DFT-PBEsol run on β-Si3N4(0001) with 6.0 NH2 and 6.0 NH per nm², band of the Hf-N stretch of NH2 bonded to Hf (mixed with the motion of the slab's own bonds; one mode per cell) at the reacting site after the step N-H* + N-Hf(NH2)3* → (N)2Hf(NH2)2* + NH3 (earlier: HfCl4 binds at N-H and loses Cl as HCl, then NH3 replaces the grafted group's Cl with NH2, releasing HCl (three times)), 1.5 nm² cell (remark: such values missed their lab check in r2SCAN+rVV10; the product may have lower forms; less sure, as it couples to atoms that were held) finished: harmonic vibrational frequency = 570 cm^-1
DFT-PBEsol run on amorphous SiO2 surface carrying 4.1 × 10¹⁴ OH/cm², band of the bend of OH bonded to Si (the highest in wavenumber of 3 such; one mode per cell) at the reacting site after the step (O)2Hf(NEtMe)2* + H2O → (O)2Hf(NEtMe)(OH)* + HNEtMe (earlier: Hf(NEtMe)4 binds at O-H and loses NEtMe as HNEtMe, then the grafted group loses NEtMe as HNEtMe to another O-H), 1.5 nm² per periodic cell (remark: such values missed their lab check in r2SCAN+rVV10; one small patch, and a learned potential made the glass; the product may have lower forms) finished: harmonic vibrational frequency = 1132 cm^-1
r2SCAN+rVV10 run on hydroxylated α-Al2O3(0001), with 15.3 bridging OH per nm², band of the O-H stretch of hydrogen-bonded OH bonded to two Al (2 modes per cell) at the reacting site after the step O-SiMe3* + TiCl4 → O-TiCl3* + SiMe3Cl (earlier: SiMe3(NMe2) binds at O-H and loses NMe2 as HNMe2), 1.4 nm² cell (remark: such values missed their lab check in r2SCAN+rVV10; the product may have lower forms) finished: intensity-weighted harmonic frequency ΣI_iω_i/ΣI_i = 3734 cm^-1, vibrational wavenumber in the harmonic approximation with hydrogen exchanged for deuterium = 2717 cm^-1
RPBE at r2SCAN's lattice run on hafnium oxide (HfO2) (space group Pca21), pair made of a C-for-O substitution and a C-for-O substitution, charge -2, at a 3-fold site of O and a 4-fold site of O, C1 symmetry, local vibrational mode: the highest of 2, mainly a stretch of C-C (remark: its lab check passed, but had no case like this) finished: harmonic frequency = 998 cm^-1
DFT-PBEsol run on amorphous InGaZnO4 surface carrying 6.9 × 10¹⁴ OH/cm², band of the O-H stretch of weakly hydrogen-bonded OH bonded to two Zn (one mode per cell) at the reacting site before the step O-HfCl3* + H2O → O-HfCl2(OH)* + HCl (earlier: HfCl4 binds at O-H and loses Cl as HCl), 1.2 nm² per periodic cell (remark: such values missed their lab check in r2SCAN+rVV10; one small patch, and a learned potential made the glass; other bonds also changed, which the equation doesn't show) finished: harmonic vibrational frequency = 3591 cm^-1
rev-vdW-DF2 run on H/Si(111) (H-capped everywhere but the reacting site), band of the bend of SiH bonded to three Si (2 modes per cell) at the reacting site after the step Si2H6(g) → Si2H5* + H* (at two neighbouring top atoms (bare Si and bare Si)), 1.2 nm² per periodic cell (remark: the product may have lower forms) finished: intensity-weighted harmonic frequency ΣI_iω_i/ΣI_i = 605 cm^-1
r2SCAN+rVV10 run on uncovered (0001) face of ruthenium, loss peak (mostly the C-H stretch of CH3 bonded to N; the 2nd highest in wavenumber of 3 such) in the infrared difference spectrum (after less before, reacting groups only, field normal to the surface, 20 cm-1 line width) of the step NMe2* → MeN=CH2* + H* (earlier: NMe2 is adsorbed alone), 1.0 nm² per periodic cell (remark: such values missed their lab check in r2SCAN+rVV10; the product may have lower forms) finished: harmonic vibrational frequency = 2808 cm^-1
DFT (r2SCAN) run on wurtzite gallium nitride (space group P63mc), pair made of a B-for-Ga substitution and a Mg-for-Ga substitution, charge 0, C1 symmetry, local vibrational mode: the 5th highest of 9, mostly of atoms other than the defect's B, in a phonon gap (remark: its lab check passed, but had no case like this) finished: harmonic frequency = 500 cm^-1